Computed values

1. H_i in low-density a-InGaZnO4 (ρ = 5.53 g/cm³), OH species in charge state -1, O–Ga bond length 1.93 Å, O–Zn bond length 2.03 Å, nonbonded H···O 2.86 Å to the next O: r2SCAN meta-GGA (remark: a learned potential made the glass; this method's wavenumbers just missed their lab check) harmonic O-H stretching frequency 3721 cm-1, r(O–H) 0.968 angstrom, net charge on H by Bader partitioning 0.59 e